crystal, symmetry, case, method, remark, result
Ba2ZnSe3, Pnma, treated as non-magnetic, r2SCAN, -, enthalpy of formation -1.88 eV atom⁻¹
LiNbO3-type MnSnO3, -, (11-20) facet, r2SCAN, -, γ_surf 1.50 J m-2
Mg3MoN4, Pmn21, (010) surface, r2SCAN, -, ionization potential 4.78 eV
YCoC, P42/mmc, "element: C, hole: whole", "r2SCAN, with a whole hole", may be 1 to 2 eV off in a magnet with no gap, position of the first maximum in the first derivative of the full-core-hole C K-edge XAS spectrum 282.1 eV; C K-edge first-peak energy with a full core hole 282.9 eV; position of the carbon K-edge absorption maximum in the full core-hole (FCH) approximation 287.5 eV
BaSbTe3, P212121, -, HSEsol, -, total magnetic moment per atom 0.00 μB per atom
Ti3MoFe8, R3m, -, r2SCAN, -, shear modulus of elasticity 97 GPa; E 241 GPa
MgMn3Ni3Rh, R-3m, -, r2SCAN, -, incompressibility 153 GPa
gaspéite (NiCO3), -, reaction: cathode_Li, the RPA on a reaction (on r2SCAN's orbitals), -, average discharge voltage to a 1.5 V cutoff vs. Li metal (RPA) 2.69 V
TaCo4Ge4, C2/m, -, r2SCAN, -, total magnetic moment per atom 0.00 μB per atom
Fe2Co4AlGe, Amm2, -, r2SCAN, -, D_calc 8.08 g/cc; decomposition energy (negative if stable) 34 meV atom⁻¹; E_coh 4.75 eV atom⁻¹; density of states at the Fermi level 0.17 per eV per atom
MgWMo2Se6, C2/m, -, r2SCAN+rVV10, -, calculated E_gap 0.67 eV
Rb2NiSe3, C2/m, -, r2SCAN, -, enthalpy of formation -0.85 eV atom⁻¹
Ba3Gd4O9, R32, -, HSE06, -, calculated direct gap Eg^dir 4.60 eV
SrTi2H6, P4/mmm, -, "the learned potential PET-MAD, at its own relaxed structure and not DFT's", -, MLIP-relaxed volume 11.02 Å³ per atom; formation energy ΔEf with structures relaxed and evaluated by a machine-learned interatomic potential -0.187 eV atom⁻¹; ΔE_MLIP vs. competing phases (all phases MLIP-relaxed) 407 meV atom⁻¹
TlFeTe2, Fdd2, -, r2SCAN+rVV10, -, enthalpy of formation -0.12 eV atom⁻¹
Al2MoO5, P-1, -, r2SCAN, -, V/N 10.6 Å³ per atom